{"compound": "Si-Si cleavage reaction between F⁻(aq) and the SiH(SiH₃)₂-SiH₃ cluster model of silicon", "system": "direct mechanism with no adduct intermediate, 6 additional explicit waters, etchant concentration 1 mol/L", "method": "LC-ωPBE-D3(BJ)/SMD//B3LYP-D4", "remark": "this method missed its lab check; the change with temperature is unreliable", "decadic logarithm of the Eyring–Polanyi rate per bond in s⁻¹ at 80 °C with etchant at 1 mol dm⁻³": -8.2}
{"compound": "amorphous gallium zinc oxide with an atomic Ga:Zn ratio of 5:1", "system": "O atom (bonded to 2 Ga and 1 Zn at 1.89 to 1.94 Å), undefected host, quenched structure no. 6", "method": "r2SCAN with semicore states", "remark": "such values missed their lab check; a learned potential made the glass", "¹⁷O quadrupole coupling constant (C_Q) [MHz]": 4.93}
{"compound": "pristine Ta(110)", "system": "ordered monolayer of the phosphonic acid C6H7O3P (R-PO(OH)2 → RPO3H* + ½ H2, R = phenyl), Γ = 3.72 molecules nm⁻², 2/cell", "method": "r2SCAN+rVV10 on rev-vdW-DF2 geometries", "remark": "not checked against measurements; a ring has leant over, and binds through its carbons", "monolayer formation energy per molecule from the uncoated substrate and the vapor (negative values favorable) [eV]": -4.51}
{"compound": "atomic I adsorbed on Ni/Si-terminated NiSi(111) precovered with 1.9 dmap per nm²", "system": "1.54 nm² cell, dmap: 1-dimethylamino-2-propoxide", "method": "optB88-vdW//rev-vdW-DF2", "remark": "the same calculation in rev-vdW-DF2 missed its lab check on clean surfaces; the layer has a lower arrangement that the search missed; the clean surface's cell may differ in width", "shift in adsorption energy vs. the clean surface (positive if weaker) [eV]": -0.21}